Computed values

compound & symmetry & system & method & result \\
\hline
BaSr₂In₃Sn₃H₃ & R3, #146 & - & PBEsol & hole effective mass (harmonic mean over directions) 0.086 m_e; E_mix (ref. BaInSnH and SrInSnH, both P3m1) 0.291 meV/atom \\
Nb₂VCN₂ & Pm, #6 & - & HSE06 & mean density of states in a window of roughly ±0.4 eV centred on EF 0.368 states/eV per atom \\
Zn₈SSeTe₆ & Pmm2, #25 & neutral Te_{Zn} defect (next to 1 S and 3 Te), 32-atom supercell, elemental reference states & PBEsol & ΔEf 3.0 eV \\
Y2ScTe2 & P4/mbm & - & PBEsol & bulk modulus K 73 GPa \\
LiO₂Cl & P4₂/ncm, #138 & 2D sheet, 3L & r2SCAN+D3(BJ) & VBM depth below vacuum 5.0 eV \\
V2RhPt3 & Pmm2 & - & HISS & calculated bandgap 0.0 eV \\
In₃GaS₄Te₂ & Cm, #8 & - & HSE06 & mean density of states in a window of roughly ±0.4 eV centred on EF 0.025 states/eV per atom \\
Ag₁₁CuSn₃Sb & Pmm2, #25 & neutral Agᵢ defect, supercell size: 32 atoms & HSE06 & mean density of states in a window of roughly ±0.4 eV centred on EF 0.212 states/eV per atom \\
OsCd2C6N6 & P-31m & neutral Cd vacancy, 30-atom cell & r2SCAN & calculated largest gap near EF 2.672 eV; calculated gap between the highest occupied and lowest unoccupied levels 0.000 eV \\
Cs2Li3I5 & C2/m & - & HSE03+SOC & calculated lowest direct band-gap energy E_dir 4.361 eV \\
Cd₃O₂Cl₂(010) surface & P2₁/c, #14 & 10.1 Å thick & r2SCAN & specific surface energy 0.6 J/m^2 \\
AgCu5 & Amm2 & (010) surface, 3.9 Å film & HSE06 & mean density of states in a window of roughly ±0.2 eV centred on EF 0.226 states/eV per atom \\
Hf₃Zr₂C₄N & R3̄m, #166 & - & rMS-RPBEl & mean density of states in a window of roughly ±0.4 eV centred on EF 0.160 states/eV per atom \\
MgHgSe₂ & P2₁/m, #11 & - & optB88-vdW & calculated largest gap near EF 0.460 eV; calculated gap between the highest occupied and lowest unoccupied levels 0.460 eV \\
TiSi₂ (titanium disilicide) & P3₂12, #153 & Ta_{Ti} defect, 1 of 9 replaced & r2SCAN & lattice parameter along the a axis 4.716 Å; length of lattice vector c 6.557 Å; ⟨d⟩ from the doped site to its 10 NNs 2.686 Å; volume change per atom 0.336 % \\
ZrIn₂Ga & P4/mmm, #123 & Ta_{Zr} defect, 1 of 8 replaced & OFR2 & mean density of states in a window of roughly ±0.4 eV centred on EF 0.424 states/eV per atom \\